Compound & Functional & Remark & Result \\
\hline
a-Ta0.54Y0.29Zr0.17O2.12 & r2SCAN+rVV10 & a learned potential made the glass & average O Born effective charge Z* -2.46 e; average Ta Born effective charge Z* 5.86 e; average Y Born effective charge Z* 4.08 e; average Zr Born effective charge Z* 5.20 e \\
a-Al0.48Hf0.33Ti0.19O1.76 & r2SCAN+rVV10 & a learned potential made the glass & average Al Born effective charge Z* 3.03 e; average Hf Born effective charge Z* 4.85 e; average O Born effective charge Z* -2.22 e; average Ti Born effective charge Z* 4.48 e \\
a-Ta0.72Si0.28O2.36 & r2SCAN+rVV10 & a learned potential made the glass & average O Born effective charge Z* -2.25 e; average Si Born effective charge Z* 3.92 e; average Ta Born effective charge Z* 5.82 e \\
a-Zn0.79Al0.21O1.1 & r2SCAN+rVV10 & a learned potential made the glass & average Al Born effective charge Z* 2.66 e; average O Born effective charge Z* -1.97 e; average Zn Born effective charge Z* 2.05 e \\
amorphous Ti71Al20Nb9 oxide & r2SCAN+rVV10 & a learned potential made the glass & average Al Born effective charge Z* 3.40 e; average Nb Born effective charge Z* 6.34 e; average O Born effective charge Z* -2.48 e; average Ti Born effective charge Z* 5.07 e \\
a-Al0.83Lu0.12Si0.05O1.52 & r2SCAN+rVV10 & a learned potential made the glass & average Al Born effective charge Z* 2.75 e; average Lu Born effective charge Z* 3.48 e; average O Born effective charge Z* -1.87 e; average Si Born effective charge Z* 3.16 e \\
a-Y0.5Zr0.5O1.75 & r2SCAN+rVV10 & a learned potential made the glass & average O Born effective charge Z* -2.51 e; average Y Born effective charge Z* 3.85 e; average Zr Born effective charge Z* 4.92 e \\
a-In0.2Si0.29Te0.51 & r2SCAN+rVV10 & a learned potential made the glass & average In Born effective charge Z* 2.54 e; average Si Born effective charge Z* 1.14 e; average Te Born effective charge Z* -1.64 e \\
a-Sn0.12Ge0.21Se0.67 & r2SCAN+rVV10 & a learned potential made the glass & average Ge Born effective charge Z* 2.44 e; average Se Born effective charge Z* -1.28 e; average Sn Born effective charge Z* 2.77 e \\
a-Nb0.94Si0.06O2.47 & r2SCAN+rVV10 & a learned potential made the glass & average Nb Born effective charge Z* 6.22 e; average O Born effective charge Z* -2.48 e; average Si Born effective charge Z* 4.49 e \\
a-La0.9Al0.1O1.5 & r2SCAN+rVV10 & a learned potential made the glass & average Al Born effective charge Z* 2.62 e; average La Born effective charge Z* 4.03 e; average O Born effective charge Z* -2.59 e \\
a-Al0.5Si0.38Zr0.12O1.75 & r2SCAN+rVV10 & a learned potential made the glass & average Al Born effective charge Z* 2.79 e; average O Born effective charge Z* -1.80 e; average Si Born effective charge Z* 3.26 e; average Zr Born effective charge Z* 4.37 e \\
a-Ge0.21Sb0.06Se0.73 & r2SCAN+rVV10 & a learned potential made the glass & average Ge Born effective charge Z* 2.40 e; average Sb Born effective charge Z* 2.44 e; average Se Born effective charge Z* -0.90 e \\
amorphous Ta73Si27 oxide & r2SCAN+rVV10 & a learned potential made the glass & average O Born effective charge Z* -2.24 e; average Si Born effective charge Z* 3.88 e; average Ta Born effective charge Z* 5.80 e \\
a-Ta0.64Y0.31Ti0.05O2.17 & r2SCAN+rVV10 & a learned potential made the glass & average O Born effective charge Z* -2.38 e; average Ta Born effective charge Z* 5.71 e; average Ti Born effective charge Z* 4.63 e; average Y Born effective charge Z* 4.08 e \\
a-Ta0.52Ti0.21Nb0.07Te0.2O2.29 & r2SCAN+rVV10 & a learned potential made the glass & average Nb Born effective charge Z* 6.01 e; average O Born effective charge Z* -2.53 e; average Ta Born effective charge Z* 6.49 e; average Te Born effective charge Z* 4.48 e; average Ti Born effective charge Z* 5.06 e \\
a-Sb0.14Te0.13Se0.64S0.09 & r2SCAN+rVV10 & a learned potential made the glass & average S Born effective charge Z* -1.39 e; average Sb Born effective charge Z* 3.02 e; average Se Born effective charge Z* -0.76 e; average Te Born effective charge Z* 1.16 e \\
glassy Si-Y-Al-O (cation ratio Si:Y:Al = 72:18:10) & r2SCAN+rVV10 & a learned potential made the glass & average Al Born effective charge Z* 2.72 e; average O Born effective charge Z* -1.74 e; average Si Born effective charge Z* 3.23 e; average Y Born effective charge Z* 3.47 e \\
a-Ca0.36Al0.33Si0.31O1.48 & r2SCAN+rVV10 & a learned potential made the glass & average Al Born effective charge Z* 2.59 e; average Ca Born effective charge Z* 2.35 e; average O Born effective charge Z* -1.79 e; average Si Born effective charge Z* 3.00 e \\
a-La0.72Al0.28O1.5 & r2SCAN+rVV10 & a learned potential made the glass & average Al Born effective charge Z* 2.64 e; average La Born effective charge Z* 4.00 e; average O Born effective charge Z* -2.42 e \\
a-Al0.75Mg0.19La0.06O1.41 & r2SCAN+rVV10 & a learned potential made the glass & average Al Born effective charge Z* 2.69 e; average La Born effective charge Z* 3.86 e; average Mg Born effective charge Z* 2.03 e; average O Born effective charge Z* -1.89 e \\
a-HfZrOx (Hf:Zr = 64:36) & r2SCAN+rVV10 & a learned potential made the glass & average Hf Born effective charge Z* 5.07 e; average O Born effective charge Z* -2.54 e; average Zr Born effective charge Z* 5.15 e \\
amorphous Sn42In31Ga27 oxide & r2SCAN+rVV10 & a learned potential made the glass & average Ga Born effective charge Z* 3.03 e; average In Born effective charge Z* 3.37 e; average O Born effective charge Z* -2.08 e; average Sn Born effective charge Z* 4.04 e \\
amorphous Hf59Nb23Al18 oxide & r2SCAN+rVV10 & a learned potential made the glass & average Al Born effective charge Z* 3.12 e; average Hf Born effective charge Z* 5.13 e; average Nb Born effective charge Z* 5.70 e; average O Born effective charge Z* -2.41 e \\